Rh_i in amorphous TiO2, for q = +1, averaged over cells with only the lowest-energy site of each counted | r2SCAN (remark: this method missed its lab check; a learned potential made the glass) | NN distance around Rh 1.97 angstrom
an extra Rh atom in amorphous Ta3N5, charge -1, mean over cells' lowest sites | r2SCAN (remark: this method missed its lab check; a learned potential made the glass; charge or spin leaves the guest in some cells) | NN distance around Rh 2.06 angstrom
rhodium interstitial in hydrogenated SiCN glass, 21 at.% hydrogen, for q = 0, averaged over cells with only the lowest-energy site of each counted | r2SCAN (remark: this method missed its lab check; the glass is a bond-switching model; the guest binds to a flaw of the glass in some cells) | NN distance around Rh 1.65 angstrom
single Rh impurity in organosilicate low-k glass (SiCOH) with one methyl group for each three Si, for q = 0, averaged over cells with only the lowest-energy site of each counted | r2SCAN (remark: this method missed its lab check; the glass is a bond-switching model) | NN distance around Rh 2.00 angstrom
Rh_i in amorphous HfAl2O5, for q = +3, averaged over cells with only the lowest-energy site of each counted | r2SCAN (remark: this method missed its lab check; a learned potential made the glass) | NN distance around Rh 1.98 angstrom